First-principles data

r2SCAN predicts that Cu4Si2Zr in P42/mnm has an EFG V_zz (Zr) of -1.82 ×10²¹ V/m², a η of the EFG at Zr of 0.94, a magnitude of the Zr quadrupole coupling constant of 7.73 MHz, a highest pure quadrupole resonance frequency of zirconium of 2.06 MHz, an EFG V_zz (Cu) of -0.99 ×10²¹ V/m² and a η of the EFG at Cu of 0.15.
r2SCAN+rVV10 gives SbTe2 in Cmce a Sb 5s partial density of states at the Fermi level per eV per Sb atom of 0.14, a Sb 5p partial density of states at the Fermi level per eV per Sb atom of 0.12, a Te 5s partial density of states at the Fermi level per eV per Te atom of 0.019 and a Te 5p partial density of states at the Fermi level per eV per Te atom of 0.57.
r2SCAN+rVV10 predicts that Cs2Np2ZrSe6 in C2/m has a theoretical band-gap energy of 0.4 eV.
r2SCAN predicts that C2OZr3 in C2/m has a L* (CIELAB colour) of 68, a redness (a*) of 11, a CIELAB yellow-blue coordinate b* of 23 and a C*_ab of 26.
r2SCAN gives CoNi4Ti5 in P4/mmm a volume-normalized absorption cross section of a small nanosphere in water (400–700 nm) of 11 μm²/μm³ and a volume-normalized absorption cross section of a small nanosphere in water (700–1350 nm) of 7.9 μm²/μm³.
r2SCAN gives AcMnPtO6 in P312 a mean Mn spin moment together with the spin it induces in its surroundings of 1.99 μB.
r2SCAN predicts that CoNi12Sb3 in P4/mmm has a plasma frequency of 2.52 eV, a √⟨v_F²⟩ of 1.85 ×10⁵ m/s, a ρ_0 × λ of 18.8 ×10⁻¹⁶ Ω m², a plasma frequency along the direction where it is lowest of 2.30 eV, a ħω_p (max) of 2.63 eV and a ρλ product along the best axis of 16.8 ×10⁻¹⁶ Ω m².
r2SCAN predicts that Ba2Sr5B4S13 in C2/c has a ΔE(VB1–VB2) of 0.00 eV.
r2SCAN with spin–orbit coupling predicts that MoO3 in P4/nmm has a spin splitting ΔE_VB of 0.00 meV, an α (VB spin splitting) of 0.00 eV Å, a spin-splitting energy ΔE (CB) of 0.00 meV and a CB spin-splitting coefficient α of 0.00 eV Å.
r2SCAN shifted to the HSE06 gap gives KMnO4 in Pnma an a-axis refractive index at 589 nm of 2.20, a refractive index n along [010] at λ = 589 nm of 2.20 and a refractive index at 589 nm for light polarized along c of 2.21. When it is measured, the refractive index is 1.59 (orthorhombic, H0_2, at 589 nm).
r2SCAN+U gives CeCl8Cu2K in P-1 a Bader partial charge averaged over K sites of 0.89 e, a Bader partial charge averaged over Ce sites of 2.23 e, a Bader partial charge averaged over Cu sites of 0.87 e and a Bader partial charge averaged over Cl sites of -0.61 e.
r2SCAN predicts that CoTaZn2 in P4mm has a L* (CIELAB colour) of 76, a redness (a*) of 4, a CIELAB yellow-blue coordinate b* of 7 and a C*_ab of 8.